First-principles data

According to DFT-PBEsol, CuPt-ordered InGaSb2 (R3m) (-1% biaxial strain in the (11-20) plane) has a density of states within about 0.2 eV of the Fermi level of 0.027 states/eV per atom, an energy relative to the unstrained cell of 1.842 meV/atom and a mean in-plane stress, positive in tension of -0.937 GPa. According to PET-OMat-S+D3(BJ) (machine-learned potential), CdCl2 (R-3m) (ε_[1-100] = +0.75%, uniaxial) has a lowest optical phonon at the zone centre (negative if imaginary) of 124.2 cm⁻¹. According to DFT-r2SCAN, Ge3Si2Sn3 (P3m1) (external pressure of 3 GPa) has a theoretical band gap of 0.00 eV. According to DFT-PBE, AlO6Sc3 (Cm) has a theoretical band gap of 3.69 eV. According to DFT-PBEsol, FeSi-type RuSi ((001) biaxial strain, ε_∥ = +3%, ε_⊥ = 0) has a mean distance to the nearest neighbour of 2.404 Å, a shortest distance from Si to its first shell of neighbours of 2.404 Å and a longest distance from Si to its first shell of neighbours of 3.015 Å. According to DFT-r2SCAN, In2NP (P3m1) ((10-10) in-plane biaxial strain of +0.8%) has a lattice constant c of 6.428 Å, a density of 5.544 g/cm³, a mean distance to the nearest neighbour of 2.279 Å, a shortest distance from N to its first shell of neighbours of 2.180 Å, a longest distance from N to its first shell of neighbours of 2.305 Å and a strain normal to the (10-10) plane of -0.744 %. At the DFT-PBEsol level, CsCl-type FeRh shows an elastic constant C12 of 191.5 GPa, an elastic constant C44 of 125.4 GPa, a largest spin moment on one atom of 3.126 μB, a Poisson's ratio (Hill average) of 0.328, a longitudinal speed of sound in a polycrystal of 5.818 km/s and a transverse speed of sound in a polycrystal of 2.943 km/s. In the lab, FeRh (Pm-3m) shows an ordered moment of 3.2 μB (CsCl type, for Fe, ferromagnetic phase, above transition, neutron diffraction). At the DFT-PBEsol level, a two-dimensional (2D) nanosheet of Hf2S6Ti shows a theoretical band gap of 0.51 eV. According to DFT-PBE, Al2GaSiSr (P-3m1) (+2% strain along the [1-100] axis, no transverse cell relaxation) has a density of states within about 0.2 eV of the Fermi level of 0.329 states/eV per atom, an energy relative to the unstrained cell of 2.840 meV/atom and a uniaxial stress, positive in tension of 1.808 GPa. At the DFT-PBEsol level, Mo6CaS8 (R-3) shows a volume of 17.8 Å³/atom. According to DFT-PBEsol, Ti2CoCu (P4/mmm) (+0.5% biaxial strain in the (100) plane) (remark: doubtful) has a largest spin moment on one atom of 0.420 μB. At the DFT-PBE level, S7SeZr4 (R3m) shows a theoretical smallest direct gap of 0.386 eV. According to DFT-PBEsol, rock-salt NTa has an energy of formation of -1.05 eV/atom. In the lab, NTa (phase not stated) shows a formation enthalpy of -58.2 kcal/mol (298 K). At the LAK level, CGePbSn (P3m1) shows a density of states within about 0.2 eV of the Fermi level of 0.535 states/eV per atom and a mean Fermi velocity of 6.235 10⁵ m/s. According to DFT-PBEsol, HgBeS2 (P3m1) has a bulk modulus of 70 GPa. According to DFT-r2SCAN, CoLa2Ni7Zn2 (P-6m2) has a density of states within about 0.4 eV of the Fermi level of 0.770 states/eV per atom, a spin polarisation near the Fermi level of -38.87 % and a largest spin moment on one atom of 1.495 μB.